formula & space group & functional & result \\
\hline
orthorhombic ScMn3C2 & Amm2, orthorhombic & r²SCAN + spin-orbit coupling & magnetocrystalline anisotropy constant 0.71 MJ/m³; magnetic anisotropy energy (MAE) 0.10 meV per magnetic atom; anisotropy field Ba 1.6 T; magnetic hardness parameter √(K/(μ₀M_s²)) 0.83; upper limit of the energy product 254 kJ/m³; spin contribution to the magnetization 1.13 T \\
cubic TiFeIrGe & F-43m, cubic & r²SCAN + spin-orbit coupling & magnetocrystalline anisotropy constant -2.45 MJ/m³; magnetic anisotropy energy (MAE) -0.83 meV per magnetic atom \\